First-principles data

Li2Au [No. 225] was studied in DFT-r2SCAN, where its formation energy equals -0.3 eV per atom. Within DFT-r2SCAN, BaCd2GeSi [No. 107] is found to have a ρ_calc of 6.29 g/cm3, a decomposition energy (negative if stable) of 25 meV atom⁻¹, a crystal binding energy relative to isolated atoms of 2.91 eV per atom and a Fermi-level density of states of 0.15 per eV per atom.